DFT results

crystal; space group; case; method; formation energy E_f [eV]
Nb4GaTe6Se2; Imm2, no. 44; neutral Te antisite on the Nb site (next to 3 Nb, 1 Se and 5 Te), relative to the pure elements, supercell of 26 atoms; DFT (r2SCAN); 2.87